Simulation summary

formula  space group  case  theory  nearest-neighbour Mg–As distance, charge state -1 [Å]  distance of the Mg atom from the lattice site, charge -1 [Å]
InAl3As4  P-43m  Mg on In's site, an ordered alloy  DFT-HSE06  2.56  0.00